DFT results

Formula; Space group; System; Theory; Remark; Result
C; Fd-3m; As on C's site next to interstitial C, charge +2, C1 but nearly Cs symmetry; PBEsol at r2SCAN's lattice; -; carbon–carbon bond distance (shortest in the defect centre) 1.308 Å
bare Mo(110); -; "C atom (in C14H20HfO; bonded to 2 C and Hf, and to Mo of the surface) of reacted Hf(MeCp)2Me(OMe) (rearranged), coverage 0.65 per nm²"; r2SCAN+rVV10; other products may be lower; "d_C-C 1.47 Å; interatomic distance between bonded C and Hf atoms 2.29 Å; d(C–Mo_surf) 2.33 Å; vertical offset Δz from the highest non-H atom of the pre-adsorption surface 2.2 Å"